First-principles data

[r2SCAN+rVV10] ZnO(0001) (wurtzite, hydroxylated, 5.6 bridging OH/nm²), Si atom (in C3H9Si; bonded to 3 C, and to O of the surface) of reacted SiHMe3 (split into C3H9Si (on O) and H (on Zn)), coverage 0.92 per nm² (remark: the slab has an unscreened polarization field; other products may be lower): minimum Si–C bond length = 1.87 Å, length of the longest silicon–carbon bond = 1.88 Å, Si–O bond length to the surface = 1.63 Å, vertical distance above the highest heavy atom of the adsorbate-free surface = 2.2 Å